Calculations on a Li substitutional on Zn (Li_Zn) (next to 4 Co and 8 Zn) in MnCoZn2 [P4mm, No. 99] (1 of 16 replaced) with SOGGA yield a density of states within about 0.4 eV of the Fermi energy of 0.762 states/eV per atom, a DOS spin polarization near E_F of -25.41 %, a cell spin magnetic moment of 5.614 μB and a largest atomic spin magnetic moment of 3.006 μB.

With hybrid DFT (HSE06), we obtain for Pt2In3 [P-3m1] a density of states within about 0.4 eV of the Fermi energy of 0.192 states/eV per atom.

With hybrid DFT (HSE06), we obtain for a Ni substitutional on Si (Ni_Si) (next to 3 Ru, 4 Sc and 2 Ti) in Sc2TiRu3Si3 [Cm, No. 8] (1 of 9 replaced) (remark: doubtful: the average over energy may be far from the value at the Fermi level itself, and can even change the other way) a density of states within about 0.4 eV of the Fermi energy of 0.137 states/eV per atom.

With DFT (r2SCAN), we obtain for a neutral Rh-on-Co antisite (Rh_Co) in RhCoAl2 [Fm-3m, No. 225] (32-atom supercell) (remark: doubtful) a density of states within about 0.4 eV of the Fermi energy of 0.352 states/eV per atom.

Calculations on an Y substitutional on La (Y_La) in La2NiAl4Ge2 [I4/mmm, No. 139] (1 of 8 replaced) with DFT (r2SCAN) yield a density of states within about 0.4 eV of the Fermi energy of 0.403 states/eV per atom.

Calculations on Pd5Cu3 [Cmmm, No. 65] with r²SCAN+D3(BJ) yield a density of states within about 0.4 eV of the Fermi energy of 0.819 states/eV per atom.

With hybrid DFT (HSE06), we obtain for AuSbTe2 [Cmmm, No. 65] a density of states within about 0.4 eV of the Fermi energy of 0.392 states/eV per atom.

Calculations on neutral interstitial H (H_i) in TiTa5Pt2 [P-4m2, No. 115] (32-atom supercell) with rMS-RPBEl yield a density of states within about 0.4 eV of the Fermi energy of 0.814 states/eV per atom.

With DFT (PBEsol), we obtain for a Sb substitutional on Rh (Sb_Rh) in L12 TiRh3 (1 of 24 replaced) a density of states within about 0.4 eV of the Fermi energy of 0.777 states/eV per atom.

With TASK, we obtain for a free-standing 2D crystal of WReS4 a density of states within about 0.4 eV of the Fermi energy of 0.397 states/eV per atom.

With r²SCAN+SOC, we obtain for Mg2Sc2Au3Zn [P-4m2] a density of states within about 0.4 eV of the Fermi energy of 0.455 states/eV per atom.

Calculations on Si4CGe3 [P-4m2, No. 115] with hybrid DFT (HSE06) yield a density of states within about 0.4 eV of the Fermi energy of 0.031 states/eV per atom.

With DFT (r2SCAN), we obtain for a Zn substitutional on Ge (Zn_Ge) in La3Al4Ge2 [C2/m, No. 12] (1 of 6 replaced) a density of states within about 0.4 eV of the Fermi energy of 0.420 states/eV per atom.

Calculations on HfZr2TiTe8 [P2/m] with optB88-vdW yield a density of states within about 0.4 eV of the Fermi energy of 0.395 states/eV per atom.

Calculations on Zr substituting for La (site 3 of 3) in BaLa5Sb6 [C2/m] (1 in 15) with DFT (PBEsol) yield a density of states within about 0.4 eV of the Fermi energy of 0.431 states/eV per atom.

Calculations on TaWSSe3 [P3m1, No. 156] with DFT (r2SCAN) yield a density of states within about 0.4 eV of the Fermi energy of 0.340 states/eV per atom.

With hybrid DFT (HSE06), we obtain for a Cu substitutional on Ni (Cu_Ni) (next to 6 Ni and 6 Pt) in NiPt [Pmc2_1, No. 26] (1 of 12 replaced) a density of states within about 0.4 eV of the Fermi energy of 0.319 states/eV per atom, a DOS spin polarization near E_F of -24.89 %, a cell spin magnetic moment of 16.17 μB and a largest atomic spin magnetic moment of 1.352 μB.

With DFT (PBEsol), we obtain for a Li substitutional on Au (Li_Au) (site 2 of 3) in La2Au4AgGa3 [C222, No. 21] (1 of 12 replaced) a density of states within about 0.4 eV of the Fermi energy of 0.590 states/eV per atom.

Calculations on Ba6PN2 [P-1, No. 2] with DFT (PBEsol) (remark: doubtful: it relaxed to a cell whose proportions differ from the given one's by over 8%) yield a density of states within about 0.4 eV of the Fermi energy of 0.645 states/eV per atom.

With r²SCAN+SOC, we obtain for a neutral Zn-on-Ir antisite (Zn_Ir) in MgIrZn2O6 [R3, No. 146] (40-atom supercell) a density of states within about 0.4 eV of the Fermi energy of 0.436 states/eV per atom.

With DFT (r2SCAN), we obtain for a neutral Co vacancy in SrCoSi [P4/nmm] (24-atom cell) a density of states within about 0.4 eV of the Fermi energy of 0.612 states/eV per atom.

Calculations on Te substituting for S (site 6 of 7) in TiMo3S7Se [Pm] (1 in 28) with GFN1-xTB (tight binding) yield a density of states within about 0.4 eV of the Fermi energy of 0.456 states/eV per atom.

Calculations on Ta substituting for Co in L10 CoPt [P4/mmm] (1 in 16) with HSE12s yield a density of states within about 0.4 eV of the Fermi energy of 0.280 states/eV per atom, a DOS spin polarization near E_F of -22.21 %, a cell spin magnetic moment of 38.58 μB and a largest atomic spin magnetic moment of 2.613 μB.

With r²SCAN+SOC, we obtain for a neutral Si vacancy (site 2 of 3) in Ta4MoSi3C8 [P3m1] (48-atom cell) a density of states within about 0.4 eV of the Fermi energy of 0.357 states/eV per atom.